melt-quenched amorphous Hf0.73Ta0.27O2.135 by r2SCAN with HSE06's shift (remark: a learned potential made the glass) -> computed band gap energy by the Tauc method 4.83 eV, refractive index at 633 nm 2.144
melt-quenched amorphous Bi0.55Te0.45O1.725 by r2SCAN+rVV10 (remark: a learned potential made the glass) -> ρ 7.256 g/cm^3, Young's modulus 45.6 GPa, average coordination number of the cations 4.95, avg. bond length 2.205 Å, energy of formation from the elements -1.24 eV atom⁻¹
melt-quenched amorphous Al0.66Hf0.21Ti0.13O1.67 by r2SCAN (remark: a learned potential made the glass) -> total dielectric constant (electronic + ionic) 12.9
melt-quenched amorphous SiAlOxNy (Si:Al = 63:37, O:N = 58:42) by r2SCAN with HSE06's shift (remark: a learned potential made the glass) -> computed band gap energy by the Tauc method 5.39 eV, refractive index at 633 nm 1.789
melt-quenched amorphous Si0.52N0.48 (2.501 g/cm3) by r2SCAN (remark: a learned potential made the glass) -> total dielectric constant (electronic + ionic) 8.85
melt-quenched amorphous Al0.41Hf0.22Zr0.21Si0.16O1.795 by r2SCAN (remark: a learned potential made the glass) -> total dielectric constant (electronic + ionic) 12.5
melt-quenched amorphous Ta0.57La0.25Hf0.18O2.16 by r2SCAN (remark: a learned potential made the glass) -> total dielectric constant (electronic + ionic) 19.1
melt-quenched amorphous HfLaOxNy (Hf:La = 59:41, O:N = 79:21) by r2SCAN (remark: a learned potential made the glass) -> total dielectric constant (electronic + ionic) 22.7
melt-quenched amorphous Ge36S7Se28Si29 by r2SCAN+rVV10 (remark: a learned potential made the glass) -> ρ 3.959 g/cm^3, Young's modulus 51.4 GPa, ⟨CN⟩ 3.29, avg. bond length 2.389 Å, energy of formation from the elements -0.0839 eV atom⁻¹
melt-quenched amorphous Al0.48Sc0.29Si0.23O1.615 by a learned potential -> ρ 3.000 g/cm^3, atomic density 81.05 atoms/nm³, average coordination number of the cations 4.721
amorphous Y86La14 oxide by r2SCAN (remark: a learned potential made the glass) -> total dielectric constant (electronic + ionic) 19.5
amorphous Ti49Ge15Te36 oxide by r2SCAN (remark: a learned potential made the glass) -> total dielectric constant (electronic + ionic) 20.5
a-B28Fe62Si10 by r2SCAN (remark: a learned potential made the glass) -> ρ 6.750 g/cm^3, ⟨CN⟩ 11.7, avg. bond length 2.413 Å, energy of formation from the elements -0.0418 eV atom⁻¹
a-B15Co65Zr20 by r2SCAN (remark: a learned potential made the glass) -> ρ 7.919 g/cm^3, ⟨CN⟩ 12.0, avg. bond length 2.569 Å, energy of formation from the elements -0.110 eV atom⁻¹
amorphous La68Al13Si13Ti6 oxide by r2SCAN with HSE06's shift (remark: a learned potential made the glass) -> computed band gap energy by the Tauc method 4.89 eV, refractive index at 633 nm 1.975
TiO2-PbO-TeO2 glass (41 mol% TeO2 and 15 mol% PbO, balance TiO2) by r2SCAN+rVV10 (remark: a learned potential made the glass) -> ρ 5.434 g/cm^3, Young's modulus 63.4 GPa, average coordination number of the cations 5.04, avg. bond length 2.065 Å, energy of formation from the elements -2.15 eV atom⁻¹